First-principles data

Q: What does PET-MAD-S 1.6+D3(BJ) (machine-learned potential) give for HgInGaTe4 (Ama2)?
A: The Voigt–Reuss–Hill shear modulus is 14.59 GPa, the Young's modulus E in the Hill approximation is 37.56 GPa, the Γ-point frequency of the computational cell's topmost phonon branch is 206.9 cm-1 and the relative energy E_rel (reference: I-4 ordering) is 33.01 meV atom⁻¹.

Task: estimate the PBE result for Sr4AlVO8 (C2/m).
Answer: Voigt–Reuss–Hill shear modulus 71.81 GPa and Young's modulus E in the Hill approximation 179.7 GPa

Task: estimate the MACE-MPA-0 (machine-learned potential) result for HfPtS2Se2 (Imm2).
Answer: Voigt–Reuss–Hill shear modulus 15.30 GPa, Young's modulus E in the Hill approximation 40.63 GPa, ν_VRH 0.328, longitudinal wave speed c_L in a polycrystal 2.884 km s⁻¹, polycrystalline shear wave velocity 1.459 km s⁻¹ and θ_D from the mean sound velocity 171.4 K

Task: estimate the PBEsol result for inverse perovskite Ca3SnO.
Answer: Voigt–Reuss–Hill shear modulus 49.63 GPa, Young's modulus E in the Hill approximation 116.6 GPa, elastic modulus C11 118.0 GPa, elastic modulus C12 30.52 GPa and elastic modulus C44 53.99 GPa